Within r2SCAN+rVV10, Ni$_2$As (space group No. 129) is found to have a mean atomic volume of 12.2 Å^3/atom.